Task: estimate the DD-PBE0 on HSE06 geometries result for Be on C's site next to S on C's site in C (Fd-3m) (charge -1, spin 1/2, about Cs symmetry, nucleus: C with 4 C at 1.51 to 1.56 Å, 2.96 Å from the atom with the most spin, mean of 2 alike).
Answer: isotropic ¹³C hyperfine coupling constant 31.6 MHz, dipolar part of the ¹³C hyperfine interaction, (A∥ − A_iso)/2 0.75 MHz and spin density integrated over the atom's Voronoi cell 0.008 electrons

Task: estimate the DD-PBE0 on HSE06 geometries result for Rh on Si's site in 3C-SiC (F-43m) (3C polytype, charge 0, spin 1/2, about C3v symmetry, nucleus: C with 4 Si at 1.89 Å, 5.68 Å from the atom with the most spin).
Answer: isotropic ¹³C hyperfine coupling constant 7.19 MHz, dipolar part of the ¹³C hyperfine interaction, (A∥ − A_iso)/2 0.08 MHz and spin density integrated over the atom's Voronoi cell 0.001 electrons